At the PET-OMAD-S (machine-learned potential) level, tetragonal HfTiCN (No. 123) (on the lattice of HfZrCN) shows a frequency of the lowest Γ-point optical mode (negative values denote imaginary frequencies) of 185.5 1/cm.
At the MACE-MPA-0 (machine-learned potential) level, rhombohedral Mg2PCl (No. 160) shows a frequency of the lowest Γ-point optical mode (negative values denote imaginary frequencies) of 53.92 1/cm.
According to DFT-LDA, tetragonal Mg4As2Se (No. 123) has a frequency of the lowest Γ-point optical mode (negative values denote imaginary frequencies) of 19.21 1/cm.
According to DFT (PBEsol), Pd3Ta (I4/mmm) (on the lattice of Pd3Cu) has a frequency of the lowest Γ-point optical mode (negative values denote imaginary frequencies) of 156.9 1/cm.